Calculated properties

[GGA-PBEsol] ThIrAl in P31m, Ni substituting for Ir (next to 3 Al and 6 Th), 1 in 9: DOS near E_F (about ±0.4 eV) = 0.627 states/eV per atom
[r²SCAN] zircon-type ScAsO4 in I41/amd, neutral As vacancy, 36-atom cell: theoretical maximum gap around the Fermi energy = 1.486 eV, theoretical highest occupied to lowest unoccupied eigenvalue gap = 1.336 eV
[HISS] AgCu3Zn4 in P4/mmm, Ga substituting for Cu (site 3 of 3), 1 in 12: DOS near E_F (about ±0.4 eV) = 0.205 states/eV per atom
[r²SCAN] TiRh2Au6 in No. 71: crystal density = 16.09 g cm⁻³, average nearest-neighbor distance ⟨d_NN⟩ = 2.682 Å, a = 4.148 Å, lattice parameter b = 8.344 Å, c-axis length = 8.563 Å, mean interatomic distance between rhodium and its 12 nearest neighbouring atoms = 2.877 Å
[r²SCAN] Nb4AgSnC2 in No. 187, neutral tin interstitial (Sn_i), pure-element reservoirs, 32-atom supercell: ΔE_f = 0.0 eV
[v2-sregTM] MgYPdAg(110) surface in No. 216, t_film = 21.6 Å: DOS near E_F (about ±0.2 eV) = 0.676 states/eV per atom
[rVV10] SiTe in No. 5 (remark: doubtful: the gap is so narrow that the bands may be crossed or inverted): theoretical band gap E_g = 0.1 eV; vs observed: SiTe (amorphous): optical gap = 1.24 eV (mobility edge to mobility edge transition, pump-probe reflectivity)
[GGA-PBEsol] Sc2InAl2N5(010) surface in No. 44, t_film = 4.4 Å: specific surface energy = 1.1 J/m^2
[GGA-PBEsol] ScGaO3 in C2/c, (001) surface, 10.6 Å film: E_vac − E_VBM = 6.4 eV
[DFT-LDA] ordered Pd4Se0.5S0.5 in No. 81 (remark: doubtful: it includes the strain energy of another functional's geometry): ΔH_mix relative to Pd4Se (P-421c) and Pd4S (P-421c) = -0.584 meV/atom
[r²SCAN] SrPd2In in No. 194, neutral strontium monovacancy (VSr), calculated in a cell of 32 atoms: mean radial shift ⟨Δr⟩ of the defect's first neighbours (negative if inward) = -0.030 Å, largest displacement of a host atom = 0.201 Å
[r²SCAN] B2 ZrCo (remark: not the ground state): DOS near E_F (about ±0.2 eV) = 0.549 states/eV per atom, average Fermi velocity = 5.285 10⁵ m/s, spin polarization P close to the Fermi level = 57.39 %, maximum site-projected spin moment = 1.480 μB